First-principles data

Q: What does r2SCAN give for an O atom (bonded to 1 In and 2 Ga; 3.90 Å from the defect) at interstitial H (charge -1; as a hydroxyl; nearest metals Ga at 2.4 Å, In at 2.5 Å, Zn at 2.6 Å, In at 2.6 Å and Ga at 3.5 Å) in amorphous InGaZnO4 (cooled at 3 K/ps) (remark: not checked against measurements; a learned potential made the glass; metals trap two of the electrons, and in HSE06 such forms are almost never as stable as charge +1; includes a lasting rearrangement of the glass; without the cell's charged background, about 0.2 eV higher per unit of positive charge; with the core hole its sign may differ)?
A: The initial-state O 1s binding-energy shift (relative to its element's mean in the defect-free film) is 0.04 eV and the initial-state O 1s binding-energy shift (relative to the same atom without the defect) is 0.12 eV.